DFT results

Calculations on Mo2Cr2C3 in C2/m (+1.5% uniaxial strain along [010]) with r2SCAN meta-GGA yield a unit cell dimension a of 10.01 Å, a b-axis length of 3.069 Å, a c lattice constant of 5.070 Å, a mass per unit volume of 7.386 g/cm^3, an average nearest-neighbor distance of 1.996 Å and a d_min(C–first shell) of 1.952 Å.
Calculations on Au2 Lu1 in P6/mmm with r2SCAN meta-GGA yield a unit cell dimension a of 4.658 Å, a c lattice constant of 3.275 Å, a mass per unit volume of 15.35 g/cm^3, an average nearest-neighbor distance of 2.843 Å, a d_min(Au–first shell) of 2.689 Å and a longest Au bond length in the first coordination shell of 2.689 Å.
Calculations on VSiC2 in P3m1 (-0.5% uniaxial strain along [11-20]) with r2SCAN meta-GGA yield a unit cell dimension a of 3.111 Å, a c lattice constant of 15.61 Å, a mass per unit volume of 3.935 g/cm^3, an average nearest-neighbor distance of 1.898 Å, a d_min(V–first shell) of 1.904 Å and a longest V bond length in the first coordination shell of 2.037 Å.
With r2SCAN meta-GGA, we obtain for Au3 Cu1 in I4/mmm a unit cell dimension a of 3.999 Å, a c lattice constant of 8.081 Å, a mass per unit volume of 16.82 g/cm^3 and an average nearest-neighbor distance of 2.828 Å.
With r2SCAN meta-GGA, we obtain for Zr4AsSe5 in C2/m (+1.2% biaxial strain in the (001) plane) a unit cell dimension a of 16.78 Å, a b-axis length of 3.862 Å, a c lattice constant of 7.635 Å, a mass per unit volume of 5.731 g/cm^3, an average nearest-neighbor distance of 2.698 Å and a d_min(Zr–first shell) of 2.661 Å.
Calculations on S1 Se4 Te1 W3 in Cm with r²SCAN+D3(BJ) yield a unit cell dimension a of 13.35 Å, a b-axis length of 3.319 Å, a c lattice constant of 10.30 Å, a mass per unit volume of 9.020 g/cm^3, an average nearest-neighbor distance of 2.507 Å and an angle between the a and c axes of the conventional cell of 124.0 degrees.
In experiments on BaS (Fm-3m), a = 6.39 Å (rock salt) and the density is 4.36 g/cm³. Calculations on rock-salt BaS in Fm-3m with DFT (PBEsol) yield a unit cell dimension a of 6.343 Å, a mass per unit volume of 4.410 g/cm^3, an average nearest-neighbor distance of 3.171 Å, a d_min(S–first shell) of 3.171 Å and a longest S bond length in the first coordination shell of 3.171 Å.
Experiment gives Bi1 Rh1 Se1 (pyrite type, P213) at ambient pressure a = 6.283 Å (298 K, ordered) and a density of 10.47 g/cm³ (298 K, ordered, X-ray density). With HSE06 hybrid DFT, we obtain for Bi1 Rh1 Se1 in P213 (P = 6 GPa) a unit cell dimension a of 6.198 Å, a mass per unit volume of 10.90 g/cm^3, an average nearest-neighbor distance of 2.546 Å, a d_min(Se–first shell) of 2.496 Å, a longest Se bond length in the first coordination shell of 2.698 Å and a ΔV/V of -4.441 %.